{"formula": "Y_Hf–V_O pair at the 180° (100) DW in polar o-phase Hf0.5Zr0.5O2 (Pca2_1)", "case": "with the tetragonal pattern reversed and the polar layers in register, cations ordered in planes that alternate along c, charge +1, defect at (0, 0, 0) and (-0.25, -0.25, 0.25) of the non-polar parent's cell, 3-fold O site, one defect per 51 Å² of wall, wall moving with oxygen crossing the cation plane", "xc": "r2SCAN on r2SCAN+rVV10 geometries", "remark": "not checked against measurements", "intrinsic domain-wall motion barrier (no defect) for the same wall area [eV]": 0.105}